{"compound": "cubic K2 O3 Pb2 (301)", "space_group": "I213, cubic", "system": "against: GaAs", "method": "band alignment (HSE06, as a correction to r²SCAN+rVV10)", "remark": "from the mean of two faces 0.3 eV apart; about 1.0 eV more on a face of like energy", "hybrid-functional (HSE06) hole barrier ΔE_v from GaAs for the most stable surface [eV]": -2.01, "barrier height min(Φ_e, Φ_h) from GaAs at the HSE06 level [eV]": -2.01}